Computed values

CaLaPd2P2 in P63/mmc / r2SCAN / Pd–P nearest-neighbor distance: 2.41 Å / Ca–Pd nearest-neighbor distance: 3.08 Å / La–P nearest-neighbor distance: 3.12 Å
LaAu2ZnGa2 in P-3m1 / r2SCAN / Au–Ga nearest-neighbor distance: 2.56 Å / Au–Zn nearest-neighbor distance: 2.82 Å / La–Ga nearest-neighbor distance: 3.23 Å
Sc3Pd2In3 in P-62m / r2SCAN / Sc–Pd nearest-neighbor distance: 2.80 Å / Pd–In nearest-neighbor distance: 2.91 Å
Na3Cd2PdO6 in C2/m / r2SCAN / Pd–O nearest-neighbor distance: 2.01 Å / Cd–O nearest-neighbor distance: 2.29 Å / Na–O nearest-neighbor distance: 2.32 Å
CuMg(SeO3)2 in C2/m / r2SCAN / Se–O nearest-neighbor distance: 1.63 Å / Cu–O nearest-neighbor distance: 1.94 Å / Mg–O nearest-neighbor distance: 2.03 Å
C15H22AlNO in P-1 / r²SCAN+rVV10 / H–C nearest-neighbor distance: 1.08 Å / closest C–C contact distance: 1.22 Å / N–C nearest-neighbor distance: 1.34 Å / C–O nearest-neighbor distance: 1.47 Å / Al–O nearest-neighbor distance: 1.89 Å
CsNdMo2O8 in P-3m1 / r2SCAN / Mo–O nearest-neighbor distance: 1.72 Å / Nd–O nearest-neighbor distance: 2.35 Å / Cs–O nearest-neighbor distance: 3.26 Å
ordered Hf0.5Ti0.5Pd7 in P4/mmm / r2SCAN / Ti–Pd nearest-neighbor distance: 2.73 Å / closest Pd–Pd contact distance: 2.75 Å / Hf–Pd nearest-neighbor distance: 2.76 Å
PuI4 in P-1 / r²SCAN+rVV10 / Pu–I nearest-neighbor distance: 2.91 Å
MnPd7Au4 in P-1 / r2SCAN / Mn–Pd nearest-neighbor distance: 2.76 Å / closest Pd–Pd contact distance: 2.77 Å / Pd–Au nearest-neighbor distance: 2.79 Å
RhPt2Ge4 in R-3m / r2SCAN / Pt–Ge nearest-neighbor distance: 2.47 Å / Rh–Ge nearest-neighbor distance: 2.56 Å
Hf2NbPd9 in P4/mmm / r2SCAN / Hf–Pd nearest-neighbor distance: 2.80 Å / Nb–Pd nearest-neighbor distance: 2.81 Å / closest Pd–Pd contact distance: 2.81 Å
tetragonal Mo2B / r2SCAN / closest B–B contact distance: 2.37 Å / Mo–B nearest-neighbor distance: 2.38 Å
KPuGe2Br8 in P-1 / r²SCAN+rVV10 / Ge–Br nearest-neighbor distance: 2.46 Å / Pu–Br nearest-neighbor distance: 2.86 Å / K–Br nearest-neighbor distance: 3.16 Å
Ba3Ag2Zn2Sb4 in P-3m1 / r²SCAN+rVV10 / Ag–Sb nearest-neighbor distance: 2.74 Å / Zn–Sb nearest-neighbor distance: 2.75 Å / Ba–Sb nearest-neighbor distance: 3.49 Å
AgS2O6Cl2 in P-1 / r²SCAN+rVV10 / S–O nearest-neighbor distance: 1.44 Å / S–Cl nearest-neighbor distance: 2.03 Å / Ag–O nearest-neighbor distance: 2.16 Å